Q: What does SCAN+rVV10 give for Ti2TaCrN3 (C2/m) (remark: doubtful: it includes the strain energy of another functional's geometry)?
A: The Ti2Cr2N3–Ti2Ta2N3 mixing energy (I4/mmm endmembers as reference) is -38.59 meV/atom.